r²SCAN-D4//ωB97X-D3(BJ) gives the gas-phase dissociative ionization e⁻ + Te(SiH3)2 → Te(SiH3)⁺ + SiH3 + 2 e⁻ (remark: not checked against measurements) a 0 K thermochemical limit for the reaction of 11.07 eV. PBE0-D3(BJ)//ωB97X-D3(BJ) predicts that the gas-phase ion-pair formation e⁻ + InMe2(NH3) → InMe2⁻ + NH3⁺ + e⁻ (remark: not checked against measurements) has a 0 K thermochemical limit for the reaction of 9.35 eV. B2GP-PLYP-D3(BJ)//ωB97X-D3(BJ) predicts that the gas-phase dissociative ionization e⁻ + SiH3(NsBu2) → SiH2(NsBu2) + H⁺ + 2 e⁻ (remark: not checked against measurements) has a 0 K thermochemical limit for the reaction of 17.26 eV. B2GP-PLYP-D3(BJ)//ωB97X-D3(BJ) predicts that the gas-phase ion-pair formation e⁻ + InCl2(NEt2) → InCl(NEt2)⁺ + Cl⁻ + e⁻ (remark: not checked against measurements) has a 0 K thermochemical limit for the reaction of 7.03 eV.